Computed values

Compound  Space group  Case  Method  Remark  Result  experimental value
Ga2AlAsSb2 (11-20)  #156  d_slab = 6.5 Å  PBE  -  calculated direct band gap 0.453 eV  -
GeP  -  Si substituting for P (site 1 of 3) in a sheet, 1 in 18  LDA  -  lattice parameter a 3.602 Å; length of lattice vector b 21.03 Å; out-of-plane distance between the outermost atoms 4.888 Å; average nearest-neighbor distance at the 3-coordinate dopant site 2.353 Å; relative variation of the area per atom 0.961 %  -
Cd2HgSTe2  Imm2  (010) surface, 6.7 Å film  r²SCAN  -  ionization potential (IP) 5.40 eV  -
Al4AsP2Sb  #8  -  PET-OMat-S (machine-learned potential)  -  formation energy from the elements -0.43 eV per atom  -
ordered NbW0.5Mo0.5 (010)  #65  d_slab = 9.1 Å  r²SCAN  -  average DOS within approximately ±0.2 eV of the Fermi level 0.827 states/eV per atom  -
Lu4Ag2LiCuS8  #8  -  PET-OMAD-S (machine-learned potential)  -  compression modulus 67 GPa  -
HfTa3O8  #12  -  optB88-vdW  -  average DOS within approximately ±0.4 eV of the Fermi level 0.464 states/eV per atom  -
HfTaNb2N4  P3m1  neutral Nb vacancy (site 2 of 2), 32-atom cell, from the pure elements  PBEsol  -  formation energy 3.02 eV  -
YGaAl2N4 (010)  #12  d_slab = 4.6 Å  r²SCAN  -  calculated VBM–CBM gap 0.00 eV  -
RbMnTe2  I-4m2  -  PBEsol  -  average DOS within approximately ±0.2 eV of the Fermi level 0.398 states/eV per atom; Fermi velocity averaged over the Fermi surface 3.922 10⁵ m/s; spin polarization near EF 100 %; highest spin magnetic moment among all atomic sites 3.756 Bohr magnetons  -
hcp rhenium (11-20)  -  d_slab = 8.3 Å  PBE  -  E_vac − EF 4.43 eV  work function = 5.08 eV (single crystal, (11-20) face, clean surface, field emission)
HfSnSe2Te2  -  2D sheet  PW91  -  average DOS within approximately ±0.4 eV of the Fermi level 0.277 states/eV per atom  -
TiNbC2 (10-10)  #166  d_slab = 5.4 Å  PBEsol  doubtful: it includes the strain energy of another functional's geometry  surface energy per unit area 3.94 J m-2  -
GaAlAsP  #24  -  PET-MAD-S 1.6 (machine-learned potential)  -  formation energy from the elements -0.57 eV per atom  -
zinc-blende CdS  F-43m  -  PBEsol+D3(BJ)  -  longitudinal wave speed cL in a polycrystal 4.270 km s⁻¹; transverse sound velocity vt of the polycrystalline aggregate 1.823 km s⁻¹; θD^el 212.0 K  CdS (wurtzite, P63mc): longitudinal speed of sound = 4.24 km/s, transverse speed of sound = 1.84 km/s, Debye temperature = 219 K (0 K)
MgSi  P-1  (010) surface, 11.5 Å film  SevenNet-l3i5 (machine-learned potential)  -  surface energy per unit area 0.46 J m-2  -
ordered CdS0.5Se0.5  #160  -  PBE  -  lattice parameter a 4.288 Å; lattice constant c 21.04 Å  -
ScGa (110)  #221  d_slab = 4.7 Å  PBE  -  average DOS within approximately ±0.2 eV of the Fermi level 1.043 states/eV per atom  -
Bi2O2Se  I4/mmm  (100) surface, 7.7 Å film  PW91  doubtful: it includes the strain energy of another functional's geometry  surface energy per unit area 0.42 J m-2  -
KPd2O3  #166  -  PBEsol  doubtful: it includes the strain energy of another functional's geometry  formation energy from the elements -0.82 eV per atom  -
ordered Sn1.5Ge1.5N4  #166  -  HSE06@PBE  -  calculated max. energy gap near EF 2.013 eV; calculated E_gap (HOMO-LUMO) 2.013 eV  -
HfZr3CN3  R3m  O substituting for N (site 2 of 3), 1 in 12  PBEsol  -  average DOS within approximately ±0.4 eV of the Fermi level 0.271 states/eV per atom  -
ordered Hf0.5Ti0.5O2 (001)  #4  d_slab = 10.1 Å  LDA  doubtful: it includes the strain energy of another functional's geometry  surface energy per unit area 2.76 J m-2  -
α-lithium aluminate (11-20)  #166  d_slab = 5.7 Å  r²SCAN  -  calculated VBM–CBM gap 4.20 eV  -
In2PBr  Pmn21  (100) surface, 8.3 Å film  RPBE  doubtful: it includes the strain energy of another functional's geometry  surface energy per unit area -0.07 J m-2  -
Cs2SnBr3I3  #42  -  PBE  doubtful  mh* (harmonic average over directions) 0.883 m_e  -
TaW  #74  -  PBE  -  calculated VBM–CBM gap 0.00 eV  -
Pd3P  -  (010) thin film, t ≈ 7 Å, outermost Pd atoms replaced with Au  PBEsol  -  calculated VBM–CBM gap 0.00 eV  -
aragonite-type strontium carbonate (001)  -  d_slab = 12.7 Å  r²SCAN  -  calculated VBM–CBM gap 4.44 eV  -
Zr2Sn2S7Se  #8  arsenic atom occupying a sulfur lattice site (As_S) (site 5 of 5), 1 in every 14 substituted  PBE  -  net magnetic moment of the simulation cell (spin only) 0.967 Bohr magnetons; highest spin magnetic moment among all atomic sites 0.332 Bohr magnetons  -
gallium telluride (GaTe)  #160  2D sheet, thickness of 3 layers  HSE06@PBE  doubtful  ionization potential (IP) 5.04 eV  GaTe (C2/m): ionisation energy = 4.95 eV
spinel tin nitride  -  neutral nitrogen vacancy (V_N), 28-atom cell, Sn-rich growth conditions  PBE  -  formation energy 1.41 eV  -